Computed values

r2SCAN+rVV10 gives a freestanding (010)-oriented HfO2 thin film 4 cation layers thick, cut from the ferroelectric orthorhombic Pca2_1 phase (polar axis: c, adsorbed H2O: 2 per face, cell area: 26 Å²) (remark: not checked against measurements) a relative change in interlayer spacing from the bulk value for cation layers 1 and 2 (layer 1 at the surface, mean of the two faces) of -1.3 % and a relative change in interlayer spacing from the bulk value for cation layers 2 and 3 (layer 1 at the surface, mean of the two faces) of -0.1 %. r2SCAN+rVV10 gives a free-standing (100) film of 6 cation layers cut from polar orthorhombic (Pca21) ZrO2 (polar axis c, with 1 NH3 taken up on each face per 26 Å² cell) (remark: not checked against measurements) a relative change in interlayer spacing from the bulk value for cation layers 1 and 2 (layer 1 at the surface, mean of the two faces) of 0.1 %, a relative change in interlayer spacing from the bulk value for cation layers 2 and 3 (layer 1 at the surface, mean of the two faces) of 0.4 % and a relative change in interlayer spacing from the bulk value for cation layers 3 and 4 (layer 1 at the surface, mean of the two faces) of 0.3 %. r2SCAN+rVV10 gives an unsupported (010) nanosheet comprising 6 cationic layers of m-Hf0.5Zr0.5O2 (P21/c) (alternating Hf/Zr layers, coverage of 1 HCl per 27 Å² surface cell on each side) (remark: not checked against measurements; sensitive to the arrangement of H) a (d_1,2 − d_bulk)/d_bulk for cation planes numbered from the face with higher E_vac of 0.0 %, a (d_2,3 − d_bulk)/d_bulk for cation planes numbered from the face with higher E_vac of 0.3 %, a (d_3,4 − d_bulk)/d_bulk for cation planes numbered from the face with higher E_vac of -0.2 %, a (d_4,5 − d_bulk)/d_bulk for cation planes numbered from the face with higher E_vac of 0.3 % and a (d_5,6 − d_bulk)/d_bulk for cation planes numbered from the face with higher E_vac of 0.1 %.